Calculated properties

## ZrNiSi [Pnma], r2SCAN structure, axes b < a < c
LAK + Boltzmann transport with a constant mean free path results
remark: not checked against measurements
transverse orbital magnetoresistance Δρ/ρ (averaged over three axes, with field times mean free path at 100 T nm): 3.1 %
transverse orbital magnetoresistance Δρ/ρ (averaged over three axes, with field times mean free path at 1000 T nm): 110 %
longitudinal orbital magnetoresistance Δρ/ρ (averaged over three axes, with field times mean free path at 100 T nm): 1.0 %
longitudinal orbital magnetoresistance Δρ/ρ (averaged over three axes, with field times mean free path at 1000 T nm): 14 %

## B3 C2 Y2 [Cmmm, No. 65], crystal structure from r2SCAN, cell edges a, c, b in order of increasing length
HSE06 + Boltzmann transport with a constant mean free path results
remark: not checked against measurements
transverse orbital magnetoresistance Δρ/ρ (averaged over three axes, with field times mean free path at 100 T nm): 0.96 %
transverse orbital magnetoresistance Δρ/ρ (averaged over three axes, with field times mean free path at 1000 T nm): 33 %
longitudinal orbital magnetoresistance Δρ/ρ (averaged over three axes, with field times mean free path at 100 T nm): 0.46 %
longitudinal orbital magnetoresistance Δρ/ρ (averaged over three axes, with field times mean free path at 1000 T nm): 9.7 %

## Cd2 La1 Pd1 [Cmcm, No. 63], crystal structure from r2SCAN, cell edges a, c, b in order of increasing length
PBEsol + Boltzmann transport with a constant mean free path results
remark: not checked against measurements
transverse orbital magnetoresistance Δρ/ρ (averaged over three axes, with field times mean free path at 100 T nm): 3.0 %
transverse orbital magnetoresistance Δρ/ρ (averaged over three axes, with field times mean free path at 1000 T nm): 75 %
longitudinal orbital magnetoresistance Δρ/ρ (averaged over three axes, with field times mean free path at 100 T nm): 1.4 %
longitudinal orbital magnetoresistance Δρ/ρ (averaged over three axes, with field times mean free path at 1000 T nm): 25 %

## Co4SnSb12 [Im-3], r2SCAN structure
LAK + Boltzmann transport with a constant mean free path results
remark: not checked against measurements
transverse orbital magnetoresistance Δρ/ρ (averaged over three axes, with field times mean free path at 100 T nm): 3.8 %
transverse orbital magnetoresistance Δρ/ρ (averaged over three axes, with field times mean free path at 1000 T nm): 70 %
longitudinal orbital magnetoresistance Δρ/ρ (averaged over three axes, with field times mean free path at 100 T nm): 2.0 %
longitudinal orbital magnetoresistance Δρ/ρ (averaged over three axes, with field times mean free path at 1000 T nm): 22 %